Computed values

Compound; Symmetry; Theory; Formation energy [eV/atom]
Au4HfSc; P4/mmm; r²SCAN; -0.77
KRhTe2; P-3m1; r2SCAN+D3(BJ); -0.75